Computed values

Task: estimate the HSE result for interstitial Pt in wurtzite GaN in P63mc (charge +1, spin 1/2, about C1 symmetry, nucleus: Ga with 4 N at 1.89 to 2.10 Å and 1 Pt at 2.45 Å, 2.45 Å from the atom with the most spin) (remark: the isotropic part lacks core polarization).
Answer: gallium-69 hyperfine parameter along the principal axis of weakest coupling -93.1 MHz, ⁶⁹Ga A-tensor eigenvalue of intermediate magnitude -99.8 MHz and ⁶⁹Ga principal hyperfine coupling constant (largest in magnitude) -105 MHz